DFT results

- 2H-SiC in P63mc, +1.5% shear strain between [1-100] and [0001]: AK13 calculated energy gap 3.37 eV [experiment: unstrained SiC (2H, P63mc): band gap = 3.2 eV]
- half-Heusler RuTeZr: AM05 CBM effective mass 0.35 m_0
- Rh₃Ti in Pm-3m: DFT (r2SCAN) density of electronic states g(E) within roughly 0.2 eV on either side of the Fermi level 0.851 states/eV per atom, Fermi velocity averaged over the Fermi surface 4.327 10⁵ m/s
- Al₂Te₅ in Cmc2₁, +2% biaxial strain in (001), no Poisson relaxation: HSE06+D3 calculated lowest direct bandgap 1.774 eV, strain energy Es 3.873 meV per atom, avg. in-plane stress (+ = tension) 0.933 GPa
- LaO₆Sc₃ in R-3: hybrid DFT (HSE06) calculated energy gap 5.60 eV
- AuCo₂Sn₂ in P3m1, at p = 3 GPa: DFT (LDA) density of electronic states g(E) within roughly 0.2 eV on either side of the Fermi level 0.934 states/eV per atom, spin polarisation in the vicinity of the Fermi level -8.45 %, maximum spin magnetic moment on a single atom 0.150 μB
- carbon diselenide (CSe₂) in Cmce, at p = 3 GPa: r²SCAN+D3(BJ) (remark: without LO-TO splitting) highest optical phonon frequency at Γ 1312 cm-1
- magnesium monosulfide (MgS) in Pmmn: DFT (r2SCAN) bulk elastic modulus 43 GPa [experiment: MgS (Fm-3m): bulk modulus = 78.9 GPa]
- Ag2ZnPbS4 in I-4: r²SCAN50 calculated energy gap 3.05 eV
- CdMgSTe in P3m1: DFT (r2SCAN) formation energy from the elements -0.95 eV atom⁻¹
- Ag₂Al₃LiO₆ in C2/m, lattice fixed to that of LiAg₂Ga₃O₆: DFT (r2SCAN) low-frequency dielectric constant 10.8
- Br₂Cl₄InTl in P1: rVV10 bulk elastic modulus 15 GPa
- IKO₆Sr₂ in R-3, +1.5% biaxial strain in (11-20), no Poisson relaxation: hybrid DFT (HSE06) calculated energy gap 4.51 eV
- MgBePb2P2As2 in P1: HISS+SOC (remark: doubtful) CBM effective mass 0.21 m_0
- CsRbInBr5 in Pmmm: hybrid DFT (HSE06) mean atomic volume 41.6 Å^3/atom
- BLiS₄Si in I-4: DFT-PBEsol (remark: without LO-TO splitting) highest optical phonon frequency at Γ 664 cm-1
- ScSbSe in P4/nmm: DFT (LDA) elastic stiffness coefficient c33 125.7 GPa, elastic stiffness coefficient c44 27.32 GPa, isotropic Poisson ratio (VRH) 0.234, polycrystalline longitudinal elastic wave velocity vl 4.578 km s⁻¹, shear sound speed (polycrystalline) 2.699 km s⁻¹, Debye temperature (elastic) 314.3 K
- Cd3HgTl4Cl4 in I-42m, +2.4% biaxial strain in the (001) plane: PET-OMat-S (machine-learned potential) mean atomic volume 32.7 Å^3/atom
- CGe₃Si₄ in P3m1: PET-OMAD-S (machine-learned potential) mean atomic volume 18.2 Å^3/atom
- Na3Li2InO4 in C2: r²SCAN+D3(BJ)-ATM (remark: doubtful: it includes the strain energy of another functional's geometry) ΔE_mix vs. C2/m Li₅InO₄ and C2/m Na₅InO₄ 62.89 meV per atom
- CuPtSr in P-6m2: DFT-PBEsol bulk resistivity at room temperature 7.3 μΩ-cm
- As₂C₂HfW₃ in P3m1, lattice fixed to that of HfTa₃C₂As₂: hybrid DFT (HSE06) calculated energy gap 0.00 eV
- Cu₂TaZn₃ in P4/mmm: DFT-PBEsol bulk resistivity at room temperature 11.8 μΩ-cm
- L10 FePt in P4/mmm: MACE-MPA-0 (machine-learned potential) (remark: without LO-TO splitting) highest optical phonon frequency at Γ 198 cm-1
- Al₂Ga₂In₃P₇ in Imm2: DFT (r2SCAN) mean atomic volume 22.5 Å^3/atom
- Zn2Si in Immm: hybrid DFT (HSE06) density of electronic states g(E) within roughly 0.2 eV on either side of the Fermi level 0.283 states/eV per atom, Fermi velocity averaged over the Fermi surface 13.38 10⁵ m/s
- indium sulphide (In₂S₃) in C2/m, (001)-plane biaxial strain: +3%: DFT (r2SCAN) a-axis length 6.769 Å, b-axis lattice constant 11.73 Å, c-axis length 6.537 Å, density 4.462 g/cm³, ⟨dNN⟩ 2.586 Å, minimum first-shell distance around S 2.578 Å [experiment: unstrained In2S3 (β, I41/amd): density = 4.63 g/cm³ (300 K)]
- LaSi₃Ta in P6₃/mmc: DFT-PBEsol (remark: without LO-TO splitting) highest optical phonon frequency at Γ 479 cm-1
- LaO₂Sc in R-3m: DFT-PBEsol lowest zone-center optical phonon frequency (negative if imaginary) 134.3 cm-1
- Mg₆S₅Se in P-62m: DFT (LDA) formation energy from the elements -1.62 eV atom⁻¹
- Rb2MgI4 in I4/mmm: BLYP formation energy from the elements -1.40 eV atom⁻¹
- IrNb₃Pd₂ in P4/mmm: PET-OMat-S (machine-learned potential) formation energy from the elements -0.38 eV atom⁻¹